Task: estimate the r2SCAN with spin–orbit coupling result for holes in the valence band of GaInF4 (C2/c, monoclinic).
Answer: highest power factor over relaxation time (300 K) 8.4 ×10¹⁰ W/(m K² s), highest power factor over relaxation time (600 K) 17 ×10¹⁰ W/(m K² s) and highest power factor over relaxation time (900 K) 25 ×10¹⁰ W/(m K² s)